Calculated properties

* Al self-interstitial diffusion along the Σ3 (112)[1-10] symmetric tilt GB in CsCl-type RhAl: PBEsol (remark: not checked against measurements; a path might leave an antisite behind) migration barrier in the easiest direction minus the bulk's, plus the segregation energy -2.32 eV
* diffusion of the Si self-interstitial along the coincidence interface of tetragonal WSi2(110) with N-terminated TiN(111), matched at 4:9 surface cells, rotated by 0.2°, TiN strained by 1.2% and 0.4%: PBEsol (remark: the same calculation in r2SCAN missed its lab check; an idealized interface) migration barrier in the easiest direction minus the bulk's, plus the segregation energy -5.36 eV